DFT results

r²SCAN gives Sr₆RhAg (P3̄1c) a formation enthalpy of -0.17 eV atom⁻¹.
r²SCAN+rVV10 predicts that LiH₂SI (Pmma) has an average volume per atom of 19.5 Å3/atom.
r²SCAN gives YSc2RhAl3Si2 (Amm2) an interband part of Im ε(ω) at a photon energy of 3 eV of 16 and an interband part of Im ε(ω) at a photon energy of 5 eV of 8.6.
r²SCAN predicts that LaPt₅Ga₂ (Immm) has a K_0 of 169 GPa.
r²SCAN gives Ti₃MnRu₂ (P4/mmm) an average atomic basin volume of titanium from Bader analysis of 9.8 Å3, an average atomic basin volume of manganese from Bader analysis of 17.1 Å3 and an average atomic basin volume of ruthenium from Bader analysis of 20.0 Å3.
r²SCAN+rVV10 shifted to the HSE06 gap gives KMg₄Bi₃ (P4/mmm) a long-wavelength refractive index of 3.30, an electronic part of the relative permittivity (ε_el) of 10.9, an index of refraction at 589 nm of 4.33, a long-wavelength birefringence of 0.191, a birefringence (λ = 589 nm) of 0.610 and an absorption threshold for vertical transitions at α = 1 μm⁻¹ of 1.22 eV.
r²SCAN predicts that MnIr₃Al₂ (P4/mmm) has a V_zz(Mn) of 0.91 ×10²¹ V/m², a η of the EFG at Mn of 0.00, an abs(C_Q) for Mn of 7.30 MHz, a highest zero-field quadrupole resonance frequency of the Mn nuclei of 2.19 MHz, a V_zz(Al) of -0.17 ×10²¹ V/m² and a η of the EFG at Al of 0.00.
r²SCAN gives Hf₅N₂ (C2/c) a shortest Hf–N distance of 2.22 Å.
r²SCAN gives MgZr₄Zn (P4/mmm) a G of 35.6 GPa, a Young's modulus of 92.8 GPa, a Poisson ratio (ν) of 0.30, a D_calc of 5.76 g/cc, a bulk modulus (K) of 78.8 GPa and an A_U of 2.4.
r²SCAN+U+rVV10 predicts that (NH₄)₂MnF₆ (P6₃mc) has a conduction-band effective mass of 9.90 m₀.
r²SCAN+rVV10 predicts that K₂TeCl₄ (I4/mmm) has a per-atom electron population of the occupied K(3p) states of 6.0, a band center ε_3p − E_VBM of occupied K states of -13.17 eV, a per-atom electron population of the occupied Te(5s) states of 2.0, a band center ε_5s − E_VBM of occupied Te states of -10.19 eV, a per-atom electron population of the occupied Te(5p) states of 3.5 and a per-atom electron population of the occupied Cl(3p) states of 5.5.
r²SCAN predicts that Y₄Ru₇Ge₆ (Im3̄m) has a G of 84.2 GPa, a Young's modulus of 214 GPa, a Poisson ratio (ν) of 0.27, a D_calc of 8.60 g/cc, a bulk modulus (K) of 153 GPa and an A_U of 0.08.